DFT results

Within ωB97M-V/SMD//B3LYP-D4 with no outer waters, [Fe(NH2OH)2(H2O)4]^3+ + NH2OH <=> [Fe(NH2OH)3(H2O)3]^3+ + H2O (aqueous) (ligand, in any protonation state: hydroxylamine) (remark: this method missed its lab check; the method's mean absolute error on like measurements is 8.1 log units) is found to have a log K for binding at 25 °C of 5.7 and a ΔG° of reaction at 25 °C of -32.6 kJ mol⁻¹.